We ran PET-OMAD-S (machine-learned potential) on AgSn2Sb2 (P-3m1, no. 164) (at p = 2 GPa) and found that its average volume per atom is 23.6 Å³ per atom.
When InGa2Al3N6 (P3m1, no. 156) is calculated with GGA-PBE, the average volume per atom is 11.9 Å³ per atom.
We ran r2SCAN meta-GGA on TaN (P63/mmc, no. 194) and found that its longitudinal wave velocity of the polycrystalline aggregate is 6.470 km s⁻¹, its transverse acoustic velocity vT in polycrystalline form is 3.748 km s⁻¹ and its θD from the mean sound velocity is 561.3 K.
When PtPdNi2Si4 (Pm, no. 6) is calculated with revPBE, the E_f is -0.47 eV atom⁻¹.
We ran GFN1-xTB (tight binding) on SiC (P3m1) (+2.25% shear strain between [0001] and [1-100]) and found that its strain energy per atom is 2.069 meV atom⁻¹ and its shear component of the stress tensor is 2.606 GPa.
When cubic SrZrO3 (Pm-3m) is calculated with GGA-PBE (remark: doubtful), the directionally averaged hole effective mass (harmonic mean) is 1.266 m0.
When Ir5Ni3Ge4 (Pmm2) (at 4 GPa) is calculated with GGA-PBEsol, the distance from nickel to the furthest atom in its first coordination sphere is 3.086 Å and the dilatation ΔV/V is -1.583 %.
We ran SevenNet-0 (machine-learned potential) on In3Al2BN6 (Cm) and found that its wavenumber of the lowest-lying optical phonon at the Brillouin zone centre (negative if imaginary) is -393.6 cm-1.